formula & symmetry & system & method & remark & result \\
\hline
PdSbZr & Pnma, orthorhombic & - & r2SCAN+SOC & - & near-Fermi-level density of states (DOS, window half-width ≈ 0.4 eV) 0.470 states/eV per atom \\
Ba2Cu2S5Th(010) slab & C2/m, monoclinic & film 8.1 angstroms in thickness & r2SCAN+SOC & doubtful: it includes the strain energy of another functional's geometry & surface energy per unit area 0.77 J/m2 \\
TiV2Sn & P42/mmc & neutral Sn-on-Ti antisite, 32-atom cell & HISS & - & near-Fermi-level density of states (DOS, window half-width ≈ 0.4 eV) 0.683 states/eV per atom \\
ordered Cd0.25Zn0.75S0.75Te0.25 & Cm, monoclinic & - & Stillinger-Weber (force field) & - & arithmetic mean of the Voigt and Reuss shear moduli 31.68 GPa; modulus of elasticity (Hill average) 84.10 GPa; Poisson's ratio from the Hill-averaged bulk and shear moduli 0.328; longitudinal wave velocity of the polycrystalline aggregate 5.083 km/s; polycrystalline shear wave velocity 2.574 km/s; θD from the mean sound velocity 301.6 K \\
CuPd3Y4 & Pmm2, orthorhombic & neutral Cu(Y) defect (next to 2 Cu and 5 Pd), 32-atom supercell & hybrid DFT (HSE06) & - & near-Fermi-level density of states (DOS, window half-width ≈ 0.4 eV) 0.563 states/eV per atom \\
Mg3Y4Ir & P4/mmm & - & hybrid DFT (HSE06) & - & near-Fermi-level density of states (DOS, window half-width ≈ 0.4 eV) 0.614 states/eV per atom \\
CaNi4O8 & R-3m, rhombohedral & - & BEEF-vdW & - & near-Fermi-level density of states (DOS, window half-width ≈ 0.4 eV) 0.586 states/eV per atom; DOS spin polarization near EF 34.22 %; highest spin moment of any atom 1.270 Bohr magnetons \\
ordered Mg0.5Hg0.25Zn0.25Se(100) slab & I-42m, tetragonal & film 8.9 angstroms in thickness & DFT (r2SCAN) & - & IP 5.82 eV \\